Calculated properties

## plasma-free ALD of copper onto Cu(111) with sequential [Cu(iPr-amd)]2 and then Al(CH3)3 exposures, doses: 10 Pa for 2 s then 100 Pa for 10 s, with 5 s purges, iPr-amd: N,N'-diisopropylacetamidinate
a mean-field microkinetic model on r2SCAN+rVV10//rev-vdW-DF2 (worse than guessing on published processes) results
remark: this model missed its lab check; the precursor already loosens a ligand as it lands; the model has no sink for the precursor's carbon, so any that stays limits growth; unlimited, CVD-like growth from an endless supply of gas, with solid Cu3Al favoured
net Cu gain per ALD cycle at a substrate temperature of 200 °C: 5900 atoms/nm²